Computed values

We ran GW (G0W0 from r2SCAN) on ruthenium(VIII) oxide [C2/c, No. 15] (-3% biaxial strain in the (100) plane, other dimensions held) and found that its theoretical energy gap is 4.5 eV.
When Ta2Cd [Fmmm] is calculated with r²SCAN, the D(E) averaged from about 0.2 eV below to about 0.2 eV above E<sub>F</sub> is 0.608 states/eV per atom, the average Fermi velocity is 4.860 10⁵ m/s, the arithmetic mean of the Voigt and Reuss shear moduli is 67.08 GPa, the Young's modulus E in the Hill approximation is 175.8 GPa, the isotropic Poisson ratio (VRH) is 0.311 and the aggregate compressional wave velocity V<sub>P</sub> is 4.173 km s⁻¹.